Calculations on trigonal Al2AuNi (P3m1) with EAM (force field) (remark: doubtful: it relaxed to a cell whose proportions differ from the given one's by over 8%) yield an elastic constant C44 of 21.94 GPa, a Poisson's ratio (Hill average) of 0.374, a longitudinal speed of sound in a polycrystal of 4.168 km/s, a transverse speed of sound in a polycrystal of 1.871 km/s and an elastic Debye temperature of 251.1 K.